When Ta3TiRh4Cu16 (P-43m) (at 4 GPa) is calculated with BEEF-vdW, the mean density of states in a window of roughly ±0.4 eV centred on EF is 0.463 states/eV per atom.